Computed values

Sr6Pt2Au (space group P-31m) | DFT (PBEsol) | formation energy from the elements: -0.6 eV/atom
α-As₂Te₃ (space group No. 12) | r²SCAN+D4 (remark: doubtful: it includes the strain energy of another functional's geometry) | formation energy from the elements: 0.0 eV/atom [observed: formation enthalpy -38 kJ/mol]
Cu₂GeTe₃ (space group No. 36) | r2SCAN meta-GGA | formation energy from the elements: -0.1 eV/atom [observed: Cu2GeTe3 (phase not stated): formation enthalpy -92 kJ/mol, or -0.159 eV/atom (298 K, EMF)]
MgZn₂SSe₂ (space group No. 119) | r²SCAN+SOC (remark: doubtful: it includes the strain energy of another functional's geometry) | formation energy from the elements: -1.1 eV/atom
Pb₃Sn₂Se₅ (lead tin selenide) (space group No. 71) | HSE06 hybrid DFT | formation energy from the elements: -0.5 eV/atom
Cd2HgZn2S5 (space group Cm) | r²SCAN+D3(BJ)-ATM | formation energy from the elements: -0.8 eV/atom
Zr₃Pd₂Pt₂As₄ (zirconium palladium platinum arsenide) (space group No. 42) | r2SCAN meta-GGA | formation energy from the elements: -0.9 eV/atom
intermetallic Pt₅Ni₄Cu (space group No. 123) | r2SCAN meta-GGA | formation energy from the elements: -0.1 eV/atom
intermetallic PdAu₂ (space group No. 166) | AM05 (remark: doubtful: it includes the strain energy of another functional's geometry) | formation energy from the elements: 0.0 eV/atom
BaSr₃N₂FBr (space group No. 10) | r2SCAN meta-GGA | formation energy from the elements: -1.8 eV/atom
SrPdP (strontium palladium phosphide) (space group No. 187) | HSE06 hybrid DFT (remark: doubtful: it includes the strain energy of another functional's geometry) | formation energy from the elements: -1.1 eV/atom
MgHf2Ir3 (space group P4/mmm) | DFT-LDA (remark: doubtful: it includes the strain energy of another functional's geometry) | formation energy from the elements: -0.8 eV/atom